Computed values

L12 Ni3Fe in Pm-3m by RPA@PBEsol (remark: doubtful: it includes the strain energy of another functional's geometry) → formation energy -0.11 eV/atom
intermetallic Sr₅Cu in P4/mmm, no. 123 by r2SCAN+D3(BJ)-ATM → formation energy 0.06 eV/atom
Al₂SeS in P2₁/m, no. 11 by PET-OMAD-S+D3(BJ) (machine-learned potential) → formation energy -0.74 eV/atom
intermetallic ScPdLiAl in I-4m2, no. 119 by MACE-MPA-0 (machine-learned potential) → formation energy -0.66 eV/atom